Simulation summary

* dangling bond on an N atom bonded to three Ga, near the Al2O3–GaN(0001) interface, 1.1 Å into the GaN from interface 2, the N face, (000-1), of GaN against Al2O3, total charge 0, reaction: N• + H2 → N-H + H: RPBE (remark: one path at one site in one model; not checked against measurements) reaction energy at infinite separation of reactants and products 0.02 eV
* the reaction SiH2Cl2* → SiHCl2* + H* on Si-terminated tetragonal WSi2(112) precovered with 8.0 Cl per nm², 1.24 nm² cell: optB88-vdW//rev-vdW-DF2 (remark: the same calculation in rev-vdW-DF2 missed its lab check on clean surfaces' barriers; the layer has a lower arrangement that the search missed; the surface itself rearranges; counts from the reactant's rearranged layer; the top may be too high, as its layer is in a higher form than the reactant's; may include a further rebuilding of the surface) transition-state energy relative to the gas-phase reactant 1.78 eV, transition-state destabilization relative to the clean surface, both energies referenced to the gas (positive = less stable) 1.91 eV
* hexagonal La2O3 [P-3m1], C-for-La substitution, net magnetization 1 μB (q = -4), 0 μB (q = -5): DFT-r2SCAN (remark: the same atoms are lower as another defect; an unsure charge correction; such values missed their lab check) lattice relaxation energy in charge state -4, starting from the relaxed structure of charge state -5 0.93 eV, Huang-Rhys parameter for charge state -4, from the relaxed geometry of charge state -5 42, effective phonon frequency ħΩ for charge state -4 in the -4/-5 configuration coordinate diagram 17 meV, lattice relaxation energy in charge state -5, starting from the relaxed structure of charge state -4 0.88 eV, Huang-Rhys parameter for charge state -5, from the relaxed geometry of charge state -4 31, effective phonon frequency ħΩ for charge state -5 in the -4/-5 configuration coordinate diagram 22 meV
* the gas-phase dissociation CoH(iPr-amd)⁻ → Co(iPr-amd) + H⁻, iPr-amd: N,N'-diisopropylacetamidinato: ωB97M-V//ωB97X-D3(BJ) (remark: not checked against measurements) ΔE_diss(0 K) 2.98 eV